* bare (010) surface of NiSi (space group Pnma, b < a and b < c), surface Ni atom (bonded to 4 Si, and to C and Ni of the adsorbate; 0.3 Å above the adsorbate-free surface's top heavy atom) beside reacted Ni(CO)4 (split into C3NiO3 (on Ni and Si) and CO (on Ni)), coverage = 0.89/nm2: RPBE ΔSCF on r²SCAN+rVV10 geometries (remark: its lab check passed, but had no case like this; the thin slab distorts; the surface is metastable, as it has a lower form; other products may be lower) Ni 2p3/2 CLS relative to the substrate component -0.19 eV
* gaseous tetrakis(trifluorophosphine)nickel (Ni(PF3)4), Ni atom (bonded to 4 P), free molecule: HSE06 ΔSCF on r²SCAN+rVV10 geometries (remark: its lab check passed, but lacked some of these elements; less sure for a transition metal in a compound) XPS chemical shift of Ni 2p3/2 vs. Ni bonded to 4 C in Ni(CO)$_{4}$(g) 0.44 eV
* gaseous bis(1-dimethylamino-2-methyl-2-propoxo)nickel (Ni(dmamp)2), Ni atom (bonded to 2 O and 2 N), free molecule: PBEsol ΔSCF on r²SCAN+rVV10 geometries (remark: its lab check passed, but lacked some of these elements; functionals disagree widely; less sure for a transition metal in a compound) XPS chemical shift of Ni 2p3/2 vs. Ni bonded to 4 C in Ni(CO)$_{4}$(g) -3.12 eV